DFT results

Task: estimate the r²SCAN+rVV10 result for Ac5Np2S12 [C2/m].
Answer: calculated bandgap 0.24 eV

Task: estimate the hybrid DFT (HSE06) result for BiSe2 [C2/m].
Answer: calculated bandgap 0.83 eV

Q: What does hybrid DFT (HSE06) give for HgPuO4 [P21/c]?
A: The calculated bandgap is 2.41 eV.

Task: estimate the hybrid DFT (HSE06) result for LaBr2Cl [P2_1/m].
Answer: calculated bandgap 4.82 eV

Task: estimate the hybrid DFT (HSE06) result for HoD3-type TmH3 (remark: 4f levels left out).
Answer: calculated bandgap 0.12 eV

Task: estimate the DFT (r2SCAN) result for LaFe2Al8 [Pbam].
Answer: calculated bandgap 0.00 eV

Q: What does DFT (r2SCAN) give for Ga2RuSc5 [Pbam]?
A: The calculated bandgap is 0.00 eV.

Q: What does hybrid DFT (HSE06) give for Ac2ZnCoO6 [Fm-3m]?
A: The calculated bandgap is 1.99 eV.

Q: What does DFT (r2SCAN) give for Ag2HgNpO6 [P-1]?
A: The calculated bandgap is 0.28 eV.

Q: What does r²SCAN+U give for Na4MnSbO6 [P1]?
A: The calculated bandgap is 1.38 eV.

Q: What does hybrid DFT (HSE06) give for Ag2InS3 [Fdd2]?
A: The calculated bandgap is 0.00 eV.

Q: What does hybrid DFT (HSE06) give for PbU4O12 [C2/m]?
A: The calculated bandgap is 2.96 eV.

Task: estimate the hybrid DFT (HSE06) result for AlPS4 [C2/m].
Answer: calculated bandgap 2.99 eV

Task: estimate the hybrid DFT (HSE06) result for Cs2MgI2Br2 [I4/mmm].
Answer: calculated bandgap 3.97 eV

Task: estimate the hybrid DFT (HSE06) result for Mn2Ca2Si2C [C2/m].
Answer: calculated bandgap 0.00 eV

Task: estimate the hybrid DFT (HSE06) result for MgLaRbCl6 [P-31c].
Answer: calculated bandgap 6.54 eV

Task: estimate the hybrid DFT (HSE06) result for CaO2 [C2/c].
Answer: calculated bandgap 5.30 eV

Task: estimate the GW (G₀W₀@r²SCAN) result for SnZn2O4 [P4_122].
Answer: calculated bandgap 3.70 eV

Task: estimate the hybrid DFT (HSE06) result for RhLiS2 [P-3m1].
Answer: calculated bandgap 1.95 eV

Q: What does hybrid DFT (HSE06) give for CoPt2Cu [Pmmm]?
A: The calculated bandgap is 0.00 eV.

Q: What does hybrid DFT (HSE06) give for Pb2Rb2Ge2O7 [P-3m1]?
A: The calculated bandgap is 4.28 eV.

Q: What does hybrid DFT (HSE06) give for MgAgCaF6 [P4_2nm]?
A: The calculated bandgap is 2.57 eV.

Q: What does DFT (r2SCAN) give for Ca4AlSn8 [Pmm2]?
A: The calculated bandgap is 0.00 eV.

Task: estimate the DFT (r2SCAN) result for Al2ZnCu6 [C2/c].
Answer: calculated bandgap 0.00 eV